DFT results

Sc6O3N2 in C2/m by DFT-r2SCAN → density of states within about 0.4 eV of the Fermi energy 0.363 states/eV per atom, isotropic shear modulus μ (Hill approximation) 110.6 GPa, polycrystalline Young's modulus (Hill) 271.8 GPa, ΔE_mix vs. C2/m Sc6N5 and C2/m Sc6O5 -65.21 meV/atom, Poisson's ratio (Voigt–Reuss–Hill average) 0.229, longitudinal sound speed in the polycrystalline material 8.599 km/s
Ta4Rh3 in P6/mmm, neutral Ta vacancy (15-fold site), 28-atom cell by DFT-r2SCAN → density of states within about 0.4 eV of the Fermi energy 0.684 states/eV per atom